Computed values

Crystal  Symmetry  System  Functional  Remark  Result
Cu2CdSiSSe3  Cm  -  r2SCAN  -  hole effective mass (harmonic mean over directions) 0.387 m_0
Al₅As₄P  I4̄, No. 82  -  r2SCAN  -  hole effective mass (harmonic mean over directions) 0.287 m_0
AlGa₃As₃Sb  Cm, No. 8  -  r2SCAN  -  hole effective mass (harmonic mean over directions) 0.157 m_0; E_mix (ref. Ga₄As₃Sb and Al₄As₃Sb, both Pm) 1.826 meV atom⁻¹
Cd₂HfSnO₆  P2₁/c, No. 14  -  r2SCAN  -  hole effective mass (harmonic mean over directions) 2.606 m_0; E_mix (ref. CdSnO₃ and CdHfO₃, both Pnma) -4.286 meV atom⁻¹
K₂SCl₄Br₂  I4/m, No. 87  -  PBEsol  -  hole effective mass (harmonic mean over directions) 1.379 m_0; VRH shear modulus G 6.65 GPa; VRH Young's modulus 17.44 GPa; elastic stiffness c11 26.89 GPa; elastic stiffness c12 7.16 GPa
MgS2C2O6F6  R-3  -  vdW-DF2  doubtful  hole effective mass (harmonic mean over directions) 8.890 m_0
K2TeI4  I4/mmm  -  TM  -  hole effective mass (harmonic mean over directions) 2.375 m_0
Mg₂HgZn₂Se₅  I4̄m2, No. 119  -  r²SCAN+SOC  -  hole effective mass (harmonic mean over directions) 0.385 m_0
LaTl2BiSe4  P2/m  -  HSE06  -  hole effective mass (harmonic mean over directions) 0.349 m_0
CsIF  I4/mmm, No. 139  -  r²SCAN+SOC  -  hole effective mass (harmonic mean over directions) 1.698 m_0
Rb₂SrCr₂O₈  R3̄m, No. 166  -  SOGGA  doubtful  hole effective mass (harmonic mean over directions) 2.710 m_0
BeTlSbCl₆  P3, No. 143  two-dimensional (2D) nanosheet, 2 layers  HSE06  doubtful  hole effective mass (harmonic mean over directions) 8.011 m_0
LiCuAl2Se4  I-42m  -  PBEsol+U  doubtful  hole effective mass (harmonic mean over directions) 0.490 m_0
Sr2AgSbO6  I4/m  -  r2SCAN  doubtful  hole effective mass (harmonic mean over directions) 1.002 m_0
CsHgInCl₆  P312, No. 149  -  OFR2  doubtful  hole effective mass (harmonic mean over directions) 5.006 m_0
Hg₆AsP₃Cl₄  P1, No. 1  -  r²SCAN+D3(BJ)  -  hole effective mass (harmonic mean over directions) 0.314 m_0; E_mix (ref. Hg₃As₂Cl₂ and Hg₃P₂Cl₂, both P1̄) 3.002 meV atom⁻¹